Simulation summary

With r2SCAN, we obtain for the (100) surface of La2Au2Ga (P4/mbm) (7.9 Å film) (remark: doubtful) a density of states within about 0.2 eV of the Fermi level of 0.871 states/eV per atom.

With SOGGA, we obtain for a neutral vacancy on the tantalum sublattice (V_Ta) (site 1 of 3) in Ta3MoAs3P (Cm, no. 8) (24-atom supercell, elemental reference states) (remark: doubtful: it includes the strain energy of another functional's geometry) a formation energy of 2.8 eV.

Calculations on Ta substituting for Ge (7-fold site) in Pt3Ge2 (Cmcm) (1 in 12) with PET-MAD-S 1.6 (machine-learned potential) yield a substitution energy of 0.5 eV.

With vdW-DF3-opt1, we obtain for the (100) face of Ba2Sr3Ca4 (C2/m, no. 12) (8.3 Å thin film) (remark: doubtful: it includes the strain energy of another functional's geometry) a surface energy of 0.5 J/m2.

With MN15-L, we obtain for IrRh2Al8 (P1, no. 1) a density of states within about 0.4 eV of the Fermi level of 0.301 states/eV per atom.

With r²SCAN+SOC, we obtain for a neutral vacancy on the silver sublattice (V_Ag) (site 2 of 3) in PdAu4Ag5 (P4/mmm, no. 123) (40-atom supercell, elemental reference states) (remark: doubtful: it includes the strain energy of another functional's geometry) a formation energy of 1.2 eV.

With HSE06, we obtain for arsenic on the tellurium site (As_Te) (site 1 of 3) in CuHg2AlTe4 (Pmn21, no. 31) (12.5% As doping) (remark: doubtful: the k-mesh, or the interpolation on it, may be too coarse) a calculated widest gap near the Fermi level of 0.900 eV.

Calculations on neutral molybdenum on the platinum site (Mo_Pt) (site 5 of 5) in MoCoPt14 (P4/mmm, no. 123) (32-atom supercell, elemental reference states) with SevenNet-0 (machine-learned potential) yield a formation energy of -1.2 eV.

With HSE06, we obtain for ordered Zr0.75Ti0.25Pd3 (P-3m1, no. 164) a density of states within about 0.4 eV of the Fermi level of 0.187 states/eV per atom and an energy of mixing from TiPd3 and ZrPd3 in the P63/mmc structure of 5.841 meV/atom.

Calculations on the (001) face of Mn2Fe (C2/c, no. 15) (3.9 Å thin film) with MACE-MPA-0 (machine-learned potential) yield a surface energy of 2.4 J/m2.

Calculations on Mg5LaY2 (I4/mmm, no. 139) with PBEsol yield a lowest optical phonon at the zone centre (negative if imaginary) of 89.78 cm⁻¹.

With PBEsol, we obtain for zinc on the arsenic site (Zn_As) in Ti4As3 (I-43d, no. 220) (1/12 substitution) a density of states within about 0.4 eV of the Fermi level of 0.717 states/eV per atom.

Calculations on the (11-20) face of SrRhF6 (R-3m, no. 166) (7.2 Å thin film) with r²SCAN+D3(BJ) yield an electron affinity of 7.2 eV.

Calculations on the (110) face of HfV2O6 (C2/m, no. 12) (12.9 Å thin film) with HSE06 yield a mean distance to the nearest neighbour of 1.802 Å, a distance between the film's outermost nuclei of 12.15 Å and a shortest distance between two atoms of 1.661 Å.

With r²SCAN+SOC, we obtain for the (110) surface of Fr2NaInF6 (Fm-3m) (12.7 Å film) an electron affinity of 2.2 eV.

With PBEsol, we obtain for selenium on the oxygen site (Se_O) (site 3 of 3) in La2ZnPtO6 (P21/c, no. 14) (1/24 substitution) a calculated widest gap near the Fermi level of 1.357 eV and a calculated gap between filled and empty levels of 1.357 eV.

With r2SCAN, we obtain for Ba substituting for Sr in Sr2Ag4GaSn3 (C222) (1 in 6) a substitution energy of -0.2 eV.

With vdW-DF-cx, we obtain for KSnH (P-1) a calculated widest gap near the Fermi level of 0.514 eV and a calculated gap between filled and empty levels of 0.514 eV.

Calculations on the (110) face of L21 NbCo2Ga (8.3 Å thin film) with BEEF-vdW (remark: doubtful) yield a work function of 4.6 eV.

With vdW-DF3-opt2, we obtain for aluminum on the indium site (Al_In) (site 2 of 2) in ε-indium monoselenide (1/16 substitution) a substitution energy of -0.5 eV.

With HSE06, we obtain for titanium on the scandium site (Ti_Sc) in KNa2ScBr6 (R3, no. 146) (1/4 substitution) a calculated widest gap near the Fermi level of 2.761 eV, a calculated gap between filled and empty levels of 2.761 eV, a net spin moment of the cell of 1 μB and a largest spin moment on one atom of 0.925 μB.

With HSE06, we obtain for MgAg2Cu (I-4m2) a density of states within about 0.2 eV of the Fermi level of 0.246 states/eV per atom and a mean Fermi velocity of 14.66 10⁵ m/s.

With HSE12s, we obtain for Pd2AuSnSb (P3m1, no. 156) a density of states within about 0.4 eV of the Fermi level of 0.298 states/eV per atom.

With MACE-MPA-0 (machine-learned potential), we obtain for the (0001) face of Mg4Zn3 (P63/m, no. 176) (9.2 Å thin film) a surface energy of 0.6 J/m2.

Calculations on Ti2Ir3Sn2 (R3m, no. 160) with HSE06 (remark: doubtful: it includes the strain energy of another functional's geometry) yield a formation energy of -0.7 eV/atom.

With HSE06, we obtain for the (11-20) face of Rb2K2CdP2 (R-3m, no. 166) (5.8 Å thin film) an ionization potential of 2.2 eV.

Calculations on the (001) face of Fe4Pt3Pd2 (C2/m, no. 12) (23.0 Å thin film) with vdW-DF-C09 yield a calculated band gap of 0.0 eV.

With rev-vdW-DF2, we obtain for neutral tantalum on the titanium site (Ta_Ti) in TiAlTa2C4 (P2/m, no. 10) (supercell size: 32 atoms) a density of states within about 0.4 eV of the Fermi level of 0.248 states/eV per atom.

With HSE06, we obtain for magnesium on the zirconium site (Mg_Zr) in zirconium monosulfide (P4/nmm, no. 129) (5% Mg doping) a density of states within about 0.4 eV of the Fermi level of 0.430 states/eV per atom.

Calculations on a neutral vacancy on the titanium sublattice (V_Ti) (site 2 of 2) in TiSi2C3 (Cm, no. 8) (48-atom supercell, elemental reference states) with HSE06 yield a formation energy of 6.8 eV.

Calculations on W3Rh5 (Amm2, no. 38) with r²SCAN+SOC yield a density of states within about 0.4 eV of the Fermi level of 0.724 states/eV per atom.

Calculations on the (11-20) face of HfTa2NbN4 (P3m1, no. 156) (4.5 Å thin film) with mBEEF yield a calculated band gap of 0.0 eV.